PBEsol+D3(BJ) gives AgBPbO₄ in I-4, No. 82 a density of states N(E) averaged over approximately EF ± 0.2 eV of 0.299 states/eV per atom. HSE06 predicts that Ti₃NbNi₂ in Fmm2, No. 42 has a density of states N(E) averaged over approximately EF ± 0.2 eV of 0.796 states/eV per atom.